DFT results

At the HSE06 level, trigonal ordered Mg0.5Cd0.5Se in P3m1 shows a calculated smallest direct gap of 2.410 eV.